According to r2SCAN, the (11-20) surface of HfTaSi2C4 (P3m1) (6.5 Å film) has an ionization energy of 4.0 eV.
According to r2SCAN, a (100) slab of Al6AsSb5 (C2) (t_film = 12.9 Å) has an ionization energy of 5.2 eV.
According to LDA, a (010) slab of ordered Ga0.75Al0.25P0.75As0.25 (Pmm2) (t_film = 9.7 Å) has an ionization energy of 5.5 eV.
At the mTASK level, a slab cut parallel to the (010) plane of HCdOF (approximately 11 Å thick, indexed in the ordered unit cell, with Cl on the outermost F sites) shows an ionization energy of 7.7 eV.
At the HISS+SOC level, a (110) slab of TlCuZrSe3 (Cmcm) (t_film = 7.4 Å) shows an ionization energy of 5.9 eV.
At the PBEsol level, a slab cut parallel to the (100) plane of potassium manganese trifluoride (KMnF3) (approximately 9 Å thick) (remark: not the ground state) shows an ionization energy of 3.8 eV.
According to TM, a sheet of BiSbSe2Te (P21/m) (1 layer) has an ionization energy of 5.7 eV.
According to HSE03, a (010) slab of MgCuInTe3 (Cm) (t_film = 6.6 Å) has an ionization energy of 5.4 eV.
At the HISS+SOC level, a (11-20) slab of Ba2AuP (R3m) (t_film = 9.1 Å) shows an ionization energy of 2.9 eV.
According to r2SCAN+D3(BJ), a (100) slab of ScZrTaO6 (P4_2nm) (t_film = 7.2 Å) has an ionization energy of 7.9 eV.
At the r2SCAN level, the (10-10) surface of Cs2InBiI6 (R-3) (5.1 Å film) shows an ionization energy of 5.1 eV.
At the HSE06 level, Zr substituting for Ti in a sheet of TiCl2 (1 in 12) shows an ionization energy of 4.5 eV.